Simulation summary

With PET-MAD-S 1.6 (machine-learned potential), we obtain for a neutral Se-on-Te antisite (site 1 of 2) in Pt3SSe3Te2 [Cm] (27-atom cell, from the pure elements) (remark: doubtful: it includes the strain energy of another functional's geometry) a formation energy of -0.06 eV. With DFT (LDA), we obtain for the neutral yttrium vacancy in Y₃O [P6₃22] (24-atom supercell, Y-rich conditions) (remark: doubtful: it includes the strain energy of another functional's geometry) a formation energy of 2.32 eV.